Task: estimate the DFT-r2SCAN result for Mg3Hg2Se5 (C2).
Answer: density ρ 5.25 g/cm^3, energy relative to the most stable decomposition products 15 meV per atom and cohesive energy (E_coh) 2.84 eV/atom

Q: What does r²SCAN+rVV10 give for Dy2MgTiO6 (P21/c)?
A: The density ρ is 7.35 g/cm^3 and the energy relative to the most stable decomposition products is -21 meV per atom.

Q: What does DFT-r2SCAN give for La4HfN5 (I4)?
A: The density ρ is 7.79 g/cm^3, the energy relative to the most stable decomposition products is 25 meV per atom, the cohesive energy (E_coh) is 6.21 eV/atom and the electronic density of states at the Fermi level N(E_F) is 0.21 per eV per atom.

Task: estimate the DFT-r2SCAN result for CsMn(CN)3 (Fm-3m).
Answer: density ρ 3.48 g/cm^3, energy relative to the most stable decomposition products 95 meV per atom, cohesive energy (E_coh) 5.38 eV/atom and electronic density of states at the Fermi level N(E_F) 0.20 per eV per atom

Q: What does DFT-r2SCAN give for HfFeGe (P-62m, no. 189)?
A: The density ρ is 10.93 g/cm^3, the energy relative to the most stable decomposition products is 20 meV per atom, the cohesive energy (E_coh) is 5.54 eV/atom and the electronic density of states at the Fermi level N(E_F) is 0.43 per eV per atom.

Q: What does r²SCAN+rVV10 give for CaHfPt (P4/nmm)?
A: The density ρ is 9.22 g/cm^3, the energy relative to the most stable decomposition products is 28 meV per atom, the cohesive energy (E_coh) is 5.80 eV/atom and the electronic density of states at the Fermi level N(E_F) is 0.77 per eV per atom.

Task: estimate the DFT-r2SCAN result for Nd2Ti2O7 pyrochlore.
Answer: density ρ 5.99 g/cm^3 and energy relative to the most stable decomposition products 45 meV per atom
Experiment gives Nd2Ti2O7 (P21/m) a density of 5.85 g/cm³.

Q: What does r²SCAN+rVV10 give for wolframite-type ScTaO4 (P2/c, no. 13)?
A: The density ρ is 6.95 g/cm^3, the energy relative to the most stable decomposition products is -74 meV per atom and the cohesive energy (E_coh) is 7.52 eV/atom.

Task: estimate the DFT-r2SCAN result for Sm-type Li.
Answer: density ρ 0.55 g/cm^3, energy relative to the most stable decomposition products 0 meV per atom, cohesive energy (E_coh) 1.58 eV/atom and electronic density of states at the Fermi level N(E_F) 0.46 per eV per atom
Measurements on Li (Im-3m) find a cohesive energy of 161.5 kJ/mol (enthalpy of sublimation). Measurements on Li (bc cubic, Im-3m) find a density of 0.534 g/cm³ (293 K).

Q: What does rev-vdW-DF2 give for TlSrI3 (Cmcm, no. 63)?
A: The density ρ is 5.27 g/cm^3 and the energy relative to the most stable decomposition products is 11 meV per atom.

Q: What does DFT-r2SCAN give for Nb2O3 (C2/c, no. 15)?
A: The density ρ is 6.87 g/cm^3, the energy relative to the most stable decomposition products is 39 meV per atom, the cohesive energy (E_coh) is 6.82 eV/atom and the electronic density of states at the Fermi level N(E_F) is 0.22 per eV per atom.

Task: estimate the DFT-r2SCAN result for CaMg2Ga2Sn2 (Immm, no. 71).
Answer: density ρ 4.64 g/cm^3, energy relative to the most stable decomposition products 36 meV per atom, cohesive energy (E_coh) 2.88 eV/atom and electronic density of states at the Fermi level N(E_F) 0.25 per eV per atom

Q: What does r²SCAN+rVV10 give for Cs5Ga3Se7 (C2/m, no. 12)?
A: The density ρ is 4.47 g/cm^3, the energy relative to the most stable decomposition products is 7 meV per atom and the cohesive energy (E_coh) is 3.36 eV/atom.

Task: estimate the DFT-r2SCAN result for CaAuO2 (C2/m, no. 12).
Answer: density ρ 7.95 g/cm^3, energy relative to the most stable decomposition products 84 meV per atom and cohesive energy (E_coh) 4.51 eV/atom

Task: estimate the DFT-r2SCAN result for SrCu4Ag (Cmmm, no. 65).
Answer: density ρ 7.41 g/cm^3, energy relative to the most stable decomposition products 33 meV per atom, cohesive energy (E_coh) 3.44 eV/atom and electronic density of states at the Fermi level N(E_F) 0.41 per eV per atom

Q: What does r²SCAN+rVV10 give for HoAu3Ga7 (R-3c)?
A: The density ρ is 10.53 g/cm^3, the energy relative to the most stable decomposition products is -16 meV per atom and the electronic density of states at the Fermi level N(E_F) is 0.19 per eV per atom.

Q: What does DFT-PBEsol give for YNbSi (P4/nmm)?
A: The density ρ is 5.75 g/cm^3, the energy relative to the most stable decomposition products is -12 meV per atom and the electronic density of states at the Fermi level N(E_F) is 0.65 per eV per atom.

Task: estimate the DFT-r2SCAN result for Ca3Sn (Pm-3m, no. 221).
Answer: density ρ 3.18 g/cm^3, energy relative to the most stable decomposition products 53 meV per atom, cohesive energy (E_coh) 2.90 eV/atom and electronic density of states at the Fermi level N(E_F) 0.09 per eV per atom

Q: What does DFT-r2SCAN give for ordered Hf0.25Zr0.75 (P-6m2, no. 187)?
A: The density ρ is 8.10 g/cm^3, the energy relative to the most stable decomposition products is 33 meV per atom, the cohesive energy (E_coh) is 5.86 eV/atom and the electronic density of states at the Fermi level N(E_F) is 0.72 per eV per atom.

Q: What does r²SCAN+rVV10 give for telluronevskite (Bi3TeSe2)?
A: The density ρ is 7.98 g/cm^3, the energy relative to the most stable decomposition products is 2 meV per atom, the cohesive energy (E_coh) is 2.91 eV/atom and the electronic density of states at the Fermi level N(E_F) is 0.049 per eV per atom.

Task: estimate the DFT-r2SCAN result for Mn5Al (Cmmm, no. 65).
Answer: density ρ 6.05 g/cm^3, energy relative to the most stable decomposition products 24 meV per atom, cohesive energy (E_coh) 3.39 eV/atom and electronic density of states at the Fermi level N(E_F) 0.63 per eV per atom

Task: estimate the DFT-r2SCAN result for Sr2Rh3Sb (R-3m, no. 166).
Answer: density ρ 8.20 g/cm^3, energy relative to the most stable decomposition products 22 meV per atom, cohesive energy (E_coh) 4.33 eV/atom and electronic density of states at the Fermi level N(E_F) 0.51 per eV per atom

Task: estimate the DFT-r2SCAN result for BeGeSbP (Cc, no. 9).
Answer: density ρ 4.62 g/cm^3, energy relative to the most stable decomposition products 57 meV per atom and cohesive energy (E_coh) 3.53 eV/atom

Q: What does DFT-r2SCAN give for Mg2CdO3 (Immm, no. 71)?
A: The density ρ is 5.41 g/cm^3, the energy relative to the most stable decomposition products is 84 meV per atom and the cohesive energy (E_coh) is 4.49 eV/atom.